{"formula": "2H-TaS₂", "xc": "HISS+SOC", "remark": "doubtful: it includes the strain energy of another functional's geometry", "ΔE relative to P42/mnm [meV per atom]": -195.9}
{"formula": "dry ice (CO₂)", "xc": "r2SCAN meta-GGA", "remark": "doubtful: it includes the strain energy of another functional's geometry", "ΔE relative to P42/mnm [meV per atom]": -8.76}
{"formula": "CSe₂", "sg": "P3̄m1", "xc": "RPA@r²SCAN", "ΔE relative to P42/mnm [meV per atom]": 784.9}
{"formula": "wurtzite BeO", "sg": "P63mc", "xc": "TPSS", "remark": "doubtful: it includes the strain energy of another functional's geometry", "ΔE relative to P42/mnm [meV per atom]": -19.61}
{"formula": "KrF₂", "sg": "Fm3̄m", "xc": "r2SCAN meta-GGA", "remark": "doubtful: it includes the strain energy of another functional's geometry", "ΔE relative to P42/mnm [meV per atom]": 831.1}